First-principles data

| Crystal | Symmetry | Method | Remark | Result |
|---|---|---|---|---|
| Y2Si3 | Imm2, orthorhombic | DFT (r2SCAN) | with most of the surface rearranged | elongation ratio of the Wulff shape 1.05; flatness of the equilibrium crystal shape 1.1; relative area of the most exposed facet family in the Wulff construction 33 %; weighted surface energy of the Wulff shape 0.91 J m-2; 5 nm particle formation energy -0.514 eV atom⁻¹; degree of sphericity of the equilibrium crystal habit 0.93 |
| NdCuOTe | P4/nmm, tetragonal | hybrid DFT (HSE06) | - | crystal density 7.31 g/cm³; energy relative to competing phases -8 meV/atom |
| Rb2HgO2 | I4/mmm, tetragonal | DFT (r2SCAN) | - | E_form -1.16 eV atom⁻¹ |
| AgHg2BSe4 | I-4 | r2SCAN+rVV10 | - | crystal density 7.31 g/cm³; energy relative to competing phases 49 meV/atom; atomization energy per atom 2.88 eV atom⁻¹ |